Calculated properties

| formula | symmetry | case | functional | remark | result |
|---|---|---|---|---|---|
| hexagonal ZrO | P-62m | (10-11) surface | RPBE | on (10−11), next to Zr | DFT-RPBE H$_2$ dissociation barrier relative to the adsorbed molecule 0.05 eV; E$_{TS}$ for H$_2$ dissociation in RPBE -0.24 eV; final-state energy E$_{FS}$ for H$_2$ dissociation (adjacent fragments, RPBE) -1.47 eV |
| Nb2AuAl3 | P63/mmc | (20-21) surface | RPBE | on (20−21), next to Nb | DFT-RPBE H$_2$ dissociation barrier relative to the adsorbed molecule 0.00 eV; E$_{TS}$ for H$_2$ dissociation in RPBE -0.36 eV; final-state energy E$_{FS}$ for H$_2$ dissociation (adjacent fragments, RPBE) -0.74 eV |
| Sc$_2$Ni$_{12}$P$_7$(12-31) surface | P-6, No. 174 | - | RPBE | on the NiP2 side of (12−31), next to Ni | DFT-RPBE H$_2$ dissociation barrier relative to the adsorbed molecule 0.18 eV; E$_{TS}$ for H$_2$ dissociation in RPBE 0.10 eV |
| Mg2Pd5Cu | Pbam | (201) surface | RPBE | on (201), next to Pd | DFT-RPBE H$_2$ dissociation barrier relative to the adsorbed molecule 0.05 eV; E$_{TS}$ for H$_2$ dissociation in RPBE -0.06 eV |